DFT results

| compound | system | method | remark | contact hyperfine parameter for O-17 [MHz] | principal ¹⁷O hyperfine coupling constant of smallest magnitude [MHz] | principal value of A(¹⁷O) with the second-largest magnitude [MHz] | ¹⁷O hyperfine principal value (largest in magnitude) [MHz] |
|---|---|---|---|---|---|---|---|
| non-crystalline In-Ga oxide of metal composition In:Ga = 1:5 | O atom (neighbours Ga at 1.83 Å (which has 4 O), Ga at 1.85 Å (3 O), Ga at 2.02 Å (5 O); 3.01 Å from the defect) at an O vacancy (charge +1; the missing O was bonded to 3 Ga; nearest metals Ga at 1.9 Å, Ga at 2.0 Å, Ga at 2.4 Å, Ga at 2.9 Å and In at 3.7 Å) | HSE06 on r2SCAN geometries | not checked against measurements; a learned potential made the glass; this form is never the stable one in HSE06 | -29.8 | -20.9 | -21.3 | -47.3 |
| a-InGaZnO (In:Ga:Zn = 4:1:1) | O atom (neighbours Ga at 1.81 Å (which has 3 O), In at 2.12 Å (6 O), In at 2.25 Å (5 O); 3.59 Å from the defect) at an O vacancy (charge +1; the missing O was bonded to 2 In, 1 Ga and 1 Zn; nearest metals Zn at 1.9 Å, Ga at 2.0 Å, In at 2.5 Å, In at 2.7 Å and Ga at 3.2 Å) | r2SCAN | not checked against measurements; a learned potential made the glass; the structure isn't a minimum in HSE06; this form is never the stable one in HSE06 | -29.6 | -14.0 | -14.6 | -60.3 |
| non-crystalline In-Zn oxide of metal composition In:Zn = 2:1 | O atom (neighbours In at 2.14 Å (which has 5 O), In at 2.23 Å (6 O), In at 2.30 Å (6 O), In at 2.33 Å (4 O); 2.84 Å from the defect) at an O vacancy with one H 3.3 Å away (charge 0; as H on metal; the missing O was bonded to 1 In and 2 Zn; the metals nearest to the vacant site are In at 2.0 Å, In at 2.0 Å, In at 2.6 Å, In at 2.7 Å and In at 3.8 Å) | HSE06 on r2SCAN geometries | not checked against measurements; a learned potential made the glass; it may ionize in a larger cell; this form is never the stable one in HSE06 | -54.1 | -44.8 | -45.3 | -72.3 |
| a-InGaZnO (In:Ga:Zn = 1:1:4) | O atom (neighbours Zn at 1.93 Å (which has 3 O), Zn at 2.04 Å (4 O), Zn at 2.06 Å (5 O), In at 2.09 Å (5 O); 2.81 Å from the defect) at an O vacancy with one H 2.3 Å away (charge 0; as H on metal; the missing O was bonded to 1 In and 3 Zn; the metals nearest to the vacant site are Zn at 1.7 Å, Zn at 1.8 Å, Zn at 1.8 Å, In at 2.3 Å and Ga at 3.6 Å) | LAK on r2SCAN geometries | not checked against measurements; a learned potential made the glass; it may ionize in a larger cell; this form is never the stable one in HSE06 | -41.3 | -31.0 | -31.4 | -61.6 |
| non-crystalline In-Ga oxide of metal composition In:Ga = 2:1 | O atom (neighbours Ga at 1.82 Å (which has 4 O), In at 2.09 Å (6 O), In at 2.16 Å (4 O); 3.12 Å from the defect) at an O vacancy (charge +1; the missing O was bonded to 2 In and 1 Ga; nearest metals In at 2.0 Å, Ga at 2.0 Å, In at 2.0 Å, In at 3.5 Å and In at 3.9 Å) | r2SCAN | not checked against measurements; a learned potential made the glass; the structure isn't a minimum in HSE06; it may ionize in a larger cell; this form is never the stable one in HSE06 | -68.9 | -60.8 | -61.0 | -84.8 |
| non-crystalline In-Ga oxide of metal composition In:Ga = 1:2 | O atom (neighbours Ga at 1.84 Å (which has 4 O), In at 2.10 Å (5 O), In at 2.12 Å (6 O); 3.93 Å from the defect) at an O vacancy holding one H (charge 0; as H on metal; the missing O was bonded to 1 In and 2 Ga; nearest metals Ga at 1.7 Å, Ga at 1.9 Å, Ga at 3.0 Å, Ga at 3.2 Å and In at 3.3 Å) | LAK on r2SCAN geometries | not checked against measurements; a learned potential made the glass; it may ionize in a larger cell; this form is never the stable one in HSE06 | -54.6 | -46.6 | -47.0 | -70.1 |
| non-crystalline Ga-Zn oxide of metal composition Ga:Zn = 1:1 | O atom (neighbours Ga at 1.84 Å (which has 4 O), Ga at 1.86 Å (5 O), Zn at 1.95 Å (3 O); 3.84 Å from the defect) at an O vacancy holding one H (charge 0; as H on metal; the missing O was bonded to 1 Ga and 2 Zn; nearest metals Ga at 1.7 Å, Zn at 2.0 Å, Zn at 2.1 Å, Ga at 2.9 Å and Zn at 3.3 Å) | HSE06 on r2SCAN geometries | not checked against measurements; a learned potential made the glass; it may ionize in a larger cell; this form is never the stable one in HSE06 | -42.6 | -36.1 | -36.5 | -55.2 |
| a-InGaZnO (In:Ga:Zn = 10:1:1) | O atom (neighbours Ga at 1.85 Å (which has 4 O), In at 2.05 Å (4 O), In at 2.46 Å (6 O); 3.06 Å from the defect) at an O vacancy (charge +1; the missing O was bonded to 3 In; nearest metals In at 2.2 Å, In at 2.3 Å, In at 2.8 Å, Zn at 3.6 Å and In at 3.7 Å) | LAK on r2SCAN geometries | not checked against measurements; a learned potential made the glass; it may ionize in a larger cell; this form is never the stable one in HSE06 | -42.6 | -32.7 | -33.1 | -62.0 |